| Crystal | Symmetry | Functional | Result |
|---|---|---|---|
| Ba$_2$SnGe | #38 | DFT-r2SCAN | unscreened plasma energy of the conduction electrons 1.73 eV; minimum unscreened plasma energy over polarizations 0.81 eV; position of the lowest plasmon resonance 10.06 eV; α$_s$ (opaque sample) 60 %; light transmittance τ$_v$ of a 10 nm layer 32 %; hyperbolic bandwidth 0.00 eV |
| Ba$_3$YFe$_2$O$_9$ | #156 | r2SCAN with spin–orbit coupling | MAE density 0.044 MJ/m³; magneto-crystalline anisotropy energy E$_{MCA}$ 0.029 meV per magnetic atom; μ₀M_spin 0.22 T |
| CaHf(AsO$_4$)$_2$ | #12 | DFT-r2SCAN | hole effective mass along b 1.4 m_e; effective hole mass along a direction tilted 5° from the c axis 16 m_e |
| CsNiCuH$_6$ | #149 | DFT-r2SCAN | heat of formation -0.10 eV/atom |
| CaLaFe$_2$O$_6$ | #31 | r2SCAN+U | G-modulus 78.1 GPa; Young modulus 204 GPa; Poisson's ratio 0.31; ρ 5.58 g/cc; bulk modulus 175 GPa; universal elastic anisotropy index 0.05 |
| V$_6$O$_{11}$F | #6 | r2SCAN+U | heat of formation -2.52 eV/atom |
| C$_8$H$_{30}$N$_4$O$_{24}$Sc$_2$ | #2 | r2SCAN+rVV10 | energy above the ground-state hull 382 meV per atom; cohesive energy per atom 4.19 eV/atom; ρ 1.76 g/cc |
| Tl$_2$PbIn$_2$I$_6$ | #12 | r2SCAN+rVV10 | electric field gradient V$_{zz}$ at Tl 2.45 ×10²¹ V/m²; Tl-site field-gradient asymmetry parameter 0.82; electric field gradient V$_{zz}$ at Pb 1.81 ×10²¹ V/m²; Pb-site field-gradient asymmetry parameter 0.82; electric field gradient V$_{zz}$ at In 0.82 ×10²¹ V/m²; In-site field-gradient asymmetry parameter 0.23 |
| PuMnRuSi$_2$ | #119 | DFT-r2SCAN | abs(C$_Q$) for Ru 24.6 MHz; highest ν$_{NQR}$(Ru) 7.34 MHz; electric field gradient V$_{zz}$ at Si 2.15 ×10²¹ V/m²; Si-site field-gradient asymmetry parameter 0.10 |
| Kurrol's salt potassium metaphosphate | - | DFT-r2SCAN | Pugh's ratio B/G 1.84; compressional wave velocity 4.57 km/s; shear sound velocity 2.57 km/s; average elastic wave velocity v$_m$ 2.86 km/s; Debye temperature 336 K; glass limit of κ$_{lat}$ 0.84 W/m-K |
| gamma-trilithium phosphate | - | DFT-r2SCAN | bandgap pressure coefficient α$_P$ 82.2 meV/GPa; computed band gap volume deformation potential -6.27 eV; computed logarithmic volume derivative of the minimum direct bandgap -6.35 eV; bulk modulus 76.3 GPa |
| TlSmGeBr$_6$ | #149 | r2SCAN+rVV10 shifted to the HSE06 gap | RI (long-wavelength limit) 2.07; electronic part of the relative permittivity (ε$_{el}$) 4.29; real part of the complex refractive index at 589 nm 2.17; birefringence Δn at long wavelengths 0.032; birefringence Δn at 589 nm 0.042; V$_d$ 15 |
| Ba$_3$SrIrO$_6$ | #167 | r2SCAN shifted to the HSE06 gap | RI at 589 nm (polarization ⊥ c) 1.84; c-axis refractive index at 589 nm 1.98 |
| Rb3Tl3PuBr8 | R-3m | r2SCAN+U | mean atoms-in-molecules (AIM) basin volume for Rb 29.6 Å³; mean atoms-in-molecules (AIM) basin volume for Tl 34.6 Å³; mean atoms-in-molecules (AIM) basin volume for Pu 25.4 Å³; mean atoms-in-molecules (AIM) basin volume for Br 43.6 Å³ |
| La$_3$YS$_6$ | #148 | r2SCAN+rVV10 | computed E$_g$ 3.08 eV |
| Ni$_4$Zn$_3$Al | #123 | DFT-r2SCAN | interband imaginary permittivity ε″ at 0.5 eV 42; interband imaginary permittivity ε″ at 0.75 eV 22; interband imaginary permittivity ε″ at 1 eV 17; interband imaginary permittivity ε″ at 1.25 eV 17; interband imaginary permittivity ε″ at 1.5 eV 16; interband imaginary permittivity ε″ at 2 eV 12 |
| SrAg2Zn2 | I4/mmm | DFT-r2SCAN | compression modulus 58 GPa |
| WSi | #129 | DFT-r2SCAN | compression modulus 257 GPa |
| CaMnSb2 | P4/nmm | r2SCAN+rVV10 | partial DOS of Ca 3d states at E$_F$ per eV and Ca atom 0.20; partial DOS of Mn 3d states at E$_F$ per eV and Mn atom 0.034; partial DOS of Sb 5s states at E$_F$ per eV and Sb atom 0.014; partial DOS of Sb 5p states at E$_F$ per eV and Sb atom 0.16 |
| K$_3$Tm$_2$SbTe$_6$ | #12 | r2SCAN+rVV10 | heat of formation -1.29 eV/atom |
| Ag$_{10}$In$_3$ | #176 | DFT-r2SCAN | partial DOS of Ag 4d states at E$_F$ per eV and Ag atom 0.050; partial DOS of In 5s states at E$_F$ per eV and In atom 0.11; partial DOS of In 5p states at E$_F$ per eV and In atom 0.57 |
| NiSnO3 | R-3 | DFT-HSE06 | maximum absolute site-projected moment within Ni spheres 1.73 Bohr magnetons |
| Ca4MgAl2Si3O14 | P1 | r2SCAN shifted to the HSE06 gap | refractive index for 589 nm light polarised at an angle of 30° to the b-axis 1.65; refractive index at 32° from [001] at a wavelength of 589 nm 1.66; principal refractive index at 589 nm (axis close to the bc-plane normal) 1.66 |
| CrRuO4 | I41md | r2SCAN+U | real dielectric function ε$_1$(633 nm) 3.0; imaginary relative permittivity (2nk) at 633 nm 7.0 |